r²SCAN predicts that Sc$_{2}$Cu$_{4}$Ga$_{3}$ (Cmce) has a 400–700 nm absorption cross section per volume of a sphere in water in the small-particle limit of 22 μm²/μm³ and a 700–1350 nm absorption cross section per volume of a sphere in water in the small-particle limit of 4.2 μm²/μm³.